{"compound": "amorphous indium gallium zinc oxide with an atomic ratio of In:Ga:Zn = 1:1:2", "system": "Zn atom (bonded to 4 O at 1.88 to 1.99 Å), melt-quench model no. 6, without defects", "method": "HSE06 on r²SCAN geometries", "remark": "such values missed their lab check; a learned potential made the glass; the sign means little, as η is near 1", "QCC C_Q for Zn-67 [MHz]": -20.4}